Compound & System & Functional & Remark & Average interatomic distance in the bonds that stretch [Å] \\
\hline
amorphous Si3N4 with 4.3 NH2 and 4.3 NH per nm² & band of the antisymmetric N-H stretch of NH2 bonded to Si (the higher in wavenumber of 2 such; one mode per cell) at the reacting site before the step N-H* + Hf(NMe2)4 → N-Hf(NMe2)3* + HNMe2, 1.2 nm² cell & DFT-PBEsol & one small patch, and a learned potential made the glass & 1.022 \\